Simulation summary

* cubic Ti₃CrN₄ (space group Pm3̄m, no. 221): MACE-MPA-0 (machine-learned potential) shear modulus (Hill average) 124.8 GPa, Young's modulus (Hill average) 316.2 GPa, elastic constant C11 448.9 GPa, elastic constant C12 114.9 GPa, elastic constant C44 102.5 GPa, Poisson's ratio (Hill average) 0.267
* TiPt, slab model of the (100) surface, approximately 9 Å thick, with Pd on the outermost Pt sites: DFT-PBEsol calculated band gap 0.0 eV
* cubic RbAgF₃ (space group Pm3̄m, no. 221), neutral vacancy on the F sublattice, 35-atom supercell: DFT-r2SCAN mean outward shift of the defect site's first shell of neighbours -0.179 Å, largest shift of a host atom 0.294 Å
* zinc-blende boron monophosphide (space group F4̄3m, no. 216), (110) slab, t_film = 7.9 Å: DFT (LDA) electron affinity 5.4 eV